First-principles data

- GaAs (110) on top of Ge (110), coincidence cell 2: r2SCAN+rVV10 with HSE06 band edges (remark: this method missed its lab check) valence offset (film less substrate) -0.60 eV, conduction offset (film less substrate) 0.03 eV [observed: the interface of Ge with GaAs: valence band offset 0.49 eV (Ge's edge is the higher, average over several GaAs faces, amorphous and crystalline Ge, photoemission), conduction band offset 0.268 eV (GaAs's edge is the higher, 300 K)]
- ZnGeP₂ (110) on top of cubic ZnS (110): r2SCAN+rVV10 (remark: not checked against measurements) valence offset (film less substrate) 1.10 eV, conduction offset (film less substrate) -0.21 eV
- MgSe (100) on top of CdCN₂ (011̄2): r2SCAN+rVV10 with HSE06 band edges valence offset (film less substrate) 1.19 eV, conduction offset (film less substrate) 0.13 eV
- Ta₃N₅ (110) on top of hexagonal GaN (112̄0): r2SCAN+rVV10 with HSE06 band edges valence offset (film less substrate) -0.14 eV, conduction offset (film less substrate) -1.10 eV
- LiAlGe (110) on top of RuIn₃ (101): r2SCAN+rVV10 with HSE06 band edges valence offset (film less substrate) 0.40 eV, conduction offset (film less substrate) 0.16 eV
- YCuS₂ (001) on top of SnSe₂ (0001): r2SCAN+rVV10 with HSE06 band edges valence offset (film less substrate) 0.34 eV, conduction offset (film less substrate) 1.72 eV
- AgInSe₂ (110) on top of AlInAs₂ (100) [zincblende (110)]: r2SCAN+rVV10 (remark: not checked against measurements) valence offset (film less substrate) -0.38 eV, conduction offset (film less substrate) -1.16 eV
- P63/mmc LiO(0001) on R-3c RhF3(01-12): r2SCAN+rVV10 with HSE06 band edges valence offset (film less substrate) 0.85 eV, conduction offset (film less substrate) 2.01 eV